DFT results

Crystal & Space group & System & Theory & Calculated E$_g$ [eV] \\
\hline
Li2BeSiTe4 & Ama2 & - & DFT-LDA & 0.00 \\
cubic perovskite AgNiF$_3$ & - & - & r2SCAN0 & 4.93 \\
Co$_3$Ni$_2$ & P4/mmm, tetragonal & +1.5% biaxial strain in the (110) plane & r2SCAN meta-GGA & 0.00 \\
LaPt4NiGa2 & R-3m & - & r2SCAN meta-GGA & 0.00 \\
CaYSeS & P4mm, tetragonal & - & HSE06 hybrid DFT & 0.00 \\
ZrTeF2 & Pmmn & - & HSE06 hybrid DFT & 0.98 \\
Ga4B4As6BiSb & Pm & - & HSEsol & 0.67 \\
Zr2IrCo & R-3m & - & HSE12s & 0.00 \\